Computed values

According to HISS, the (0 1 0) surface of HgZn₃STe₃ (Amm2, no. 38) (12.7 Å film) has an electron affinity of 4.65 eV.
At the PBEsol level, ZrIrAs (P-62m, no. 189) (remark: without LO-TO splitting) shows a top optical phonon of 259 cm⁻¹.